| Compound | System | Theory | Result |
|---|---|---|---|
| initial adduct of Al(CH3)3 with Si(NH2)(OSiH3)3 in their gas-phase reaction to form Al(NHSi(OSiH3)3)(CH3)2 and CH4 | singlet; second reactant: a molecular model of an amino group on oxide; surface modeled: silicon oxynitride | ωB97X-D3(BJ) | ΔS with respect to the free reactants at 298 K and 1 bar -193.6 J/(mol K); Hirshfeld fragment charge (first reactant) -0.27 e |
| precursor complex for gas-phase conversion of MoO2Cl2 and C6H5OH into MoO2(OC6H5)Cl and HCl | singlet; second reactant: a molecular model of a phenolic hydroxyl; surface modeled: an oxidised carbon mask, or a resist | ωB97X-D3(BJ) | ΔS with respect to the free reactants at 298 K and 1 bar -162.9 J/(mol K); Hirshfeld fragment charge (first reactant) -0.12 e |
| gas-phase AlH(CH3)2···Zn(C2H5)2 adduct formed prior to ligand exchange to AlH(C2H5)(CH3) and Zn(C2H5)(CH3) | spin multiplicity 1 | ωB97X-D3(BJ) | ΔS with respect to the free reactants at 298 K and 1 bar -183.9 J/(mol K); bond length d_Al–Zn of the additional bond between the two reacting species 2.52 Å; Mayer bond order (MBO) of the additional Al–Zn bond linking the reactants 0.20; bond length d_H–Zn of the additional bond between the two reacting species 1.67 Å; Mayer bond order (MBO) of the additional H–Zn bond linking the reactants 0.64; Hirshfeld fragment charge (first reactant) -0.13 e |
| reactant complex of the gas-phase protolysis MoO2Br2 + (CH3)2NNH2 → MoO2(CH3N(CH3)NH)Br + HBr | spin multiplicity 1 | ωB97X-D3(BJ) | ΔS with respect to the free reactants at 298 K and 1 bar -188.9 J/(mol K); Hirshfeld fragment charge (first reactant) -0.24 e |
| the reactant complex of the gas-phase reaction MoOF4 + HOSiH2OSiH2OH → MoO(OSiH2OSiH2OH)F3 + HF | singlet; second reactant: a molecular model of a pair of neighbouring silanols; surface modeled: silica | ωB97X-D3(BJ) | ΔS with respect to the free reactants at 298 K and 1 bar -176.9 J/(mol K); Hirshfeld fragment charge (first reactant) -0.07 e |
| pre-reaction complex of the gas-phase protolysis MoOF4 + HCOOH → MoO(HCOO)F3 + HF | spin multiplicity 1 | ωB97X-D3(BJ) | ΔS with respect to the free reactants at 298 K and 1 bar -158.1 J/(mol K); Hirshfeld fragment charge (first reactant) -0.12 e |
| the product complex of the gas-phase ligand exchange AlH(CH3)2 + Al(C2H5)3 → AlH(C2H5)(CH3) + Al(C2H5)2(CH3) | singlet | ωB97X-D3(BJ) | ΔS with respect to the free reactants at 298 K and 1 bar -190.2 J/(mol K); Al-Al bond length for the extra bond linking the two reactants 2.57 Å; MBO(Al–Al) for the extra bond between the two reactants 0.27; bond length d_H–Al of the additional bond between the two reacting species 1.73 Å; Mayer bond order (MBO) of the additional H–Al bond linking the reactants 0.46; Hirshfeld fragment charge (first reactant) 0.10 e |
| reactant complex of the gas-phase protolysis Rh(C2H4)2(acac) + HCOOH → Rh(C2H4)2(HCOO) + Hacac | singlet; Hacac: acetylacetone (enol), acac: acetylacetonate | ωB97X-D3(BJ) | ΔS with respect to the free reactants at 298 K and 1 bar -153.1 J/(mol K); Hirshfeld fragment charge (first reactant) 0.09 e |
| intermediate of the gas-phase ligand exchange Al(CH3CH(CH3)O)(CH3)2 + SiH2Cl2 → Al(CH3)2Cl + SiH2ClOCH(CH3)2 | 2S+1 = 1, bonds present: old and new, off-path structure | ωB97X-D3(BJ) | ΔS with respect to the free reactants at 298 K and 1 bar -197.2 J/(mol K); Hirshfeld fragment charge (first reactant) 0.07 e |
| product-side complex on the gas-phase ligand-exchange pathway from AlF3 + AlI3 to AlF2I + AlFI2 | spin multiplicity 1 | ωB97X-D3(BJ) | ΔS with respect to the free reactants at 298 K and 1 bar -165.1 J/(mol K); bond length d_F–Al of the additional bond between the two reacting species 1.82 Å; Mayer bond order (MBO) of the additional F–Al bond linking the reactants 0.60; Hirshfeld fragment charge (first reactant) -0.08 e |
| the reactant complex of the gas-phase ligand exchange IrF6 + Zn(C2H5)2 → Ir(C2H5)F5 + Zn(C2H5)F | quartet | ωB97X-D3(BJ) | ΔS with respect to the free reactants at 298 K and 1 bar -133.4 J/(mol K); bond length d_F–Zn of the additional bond between the two reacting species 2.08 Å; Mayer bond order (MBO) of the additional F–Zn bond linking the reactants 0.28; Hirshfeld fragment charge (first reactant) -0.46 e; total spin population on the atoms of the first reactant 2.01 |
| the reactant complex of the gas-phase oxidative addition Rh(acac)(CO) + N2H4 → Rh(acac)(NH2)2(CO) | singlet; acac: acetylacetonate | ωB97X-D3(BJ) | ΔS with respect to the free reactants at 298 K and 1 bar -167.0 J/(mol K); Hirshfeld fragment charge (first reactant) -0.22 e |
| product-side complex on the gas-phase ligand-exchange pathway from NiCl2 + AlH3 to NiHCl + AlH2Cl | S = 1 | ωB97X-D3(BJ) | ΔS with respect to the free reactants at 298 K and 1 bar -132.0 J/(mol K); bond length d_Ni–Al of the additional bond between the two reacting species 2.45 Å; Mayer bond order (MBO) of the additional Ni–Al bond linking the reactants 0.24; bond length d_Ni–H of the additional bond between the two reacting species 1.75 Å; Mayer bond order (MBO) of the additional Ni–H bond linking the reactants 0.38; bond length d_Cl–Al of the additional bond between the two reacting species 2.21 Å |
| the reactant complex of the gas-phase reaction Si(OCH3)3(CH2CH2CH3) + C6H5OH → Si(OCH3)2(OC6H5)(CH2CH2CH3) + CH3OH | singlet; second reactant: a molecular model of a phenolic hydroxyl; surface modeled: an oxidised carbon mask, or a resist | ωB97X-D3(BJ) | ΔS with respect to the free reactants at 298 K and 1 bar -174.4 J/(mol K); Hirshfeld fragment charge (first reactant) 0.05 e |
| product complex of the gas-phase protolysis Ru(dmpd)2 + HCl → Ru(dmpd)Cl + Hdmpd | singlet; Hdmpd: 2,4-dimethyl-1,3-pentadiene, dmpd: 2,4-dimethylpentadienyl | ωB97X-D3(BJ) | ΔS with respect to the free reactants at 298 K and 1 bar -133.8 J/(mol K); Hirshfeld fragment charge (first reactant) 0.30 e |
| the product complex of the gas-phase protolysis Pt(CH3)2(cod) + HCOOH → Pt(HCOO)(CH3)(cod) + CH4 | singlet; cod: 1,5-cyclooctadiene | ωB97X-D3(BJ) | ΔS with respect to the free reactants at 298 K and 1 bar -136.3 J/(mol K); Hirshfeld fragment charge (first reactant) 0.39 e |